Compound	Symmetry	Case	Theory	Remark	⁶⁹Ga principal hyperfine coupling constant (smallest in magnitude) [MHz]	Gallium-69 hyperfine parameter along the principal axis of second-strongest coupling [MHz]	Largest-magnitude principal value of the ⁶⁹Ga hyperfine tensor [MHz]
zinc-blende GaAs	F-43m	Ta on Ga's site, charge +1, spin 1/2, about D2d symmetry, nucleus: Ga with 4 As at 2.45 to 2.50 Å, 4.04 Å from the atom with the most spin, mean of 4 alike	HSE	the isotropic part lacks core polarization	2.11	4.49	4.60
wurtzite GaN	P63mc	As on N's site next to Mn on Ga's site, charge +2, spin 1, about C3v symmetry, nucleus: Ga with 4 N at 1.91 to 2.01 Å, 2.91 Å from the atom with the most spin, mean of 3 alike	HSE	the isotropic part lacks core polarization	27.8	28.5	34.9
β-Ga₂O₃	C2/m	Ta incorporated on the Ga sublattice, charge +1, spin 1/2, on the Ga site with 6 O at a mean 2.00 Å, about Cs symmetry, nucleus: Ga with 6 O at 1.91 to 2.08 Å, 3.14 Å from the atom with the most spin, mean of 2 alike	HSE	sensitive to the k-mesh; the isotropic part lacks core polarization	312	314	322
zinc-blende GaP	F4̄3m	Pt incorporated on the Ga sublattice, charge +1, spin 1, about Cs symmetry, nucleus: Ga with 4 P at 2.35 to 2.38 Å, 3.86 Å from the atom with the most spin, mean of 2 alike	HSE	the ground state is unsure; rough, as it's sensitive to the k-mesh; the isotropic part lacks core polarization	22.5	23.2	34.0
2H-AlN	-	pair made of O incorporated on the N sublattice and Ga incorporated on the Al sublattice, charge 0, spin 1/2, about Cs symmetry, nucleus: Ga with 3 N at 1.96 to 1.97 Å, part of the defect and with the most spin	HSE	this charge is never the stable one; the isotropic part lacks core polarization	2713	2716	2967
diamond cubic Si	-	pair made of substitutional Ga and substitutional Au, charge +1, spin 1/2, about Cs symmetry, nucleus: Ga with 3 Si at 2.39 to 2.40 Å and 1 Au at 2.64 Å, part of the defect, 4.08 Å from the atom with the most spin	HSE	the isotropic part lacks core polarization	-17.6	-33.5	-36.6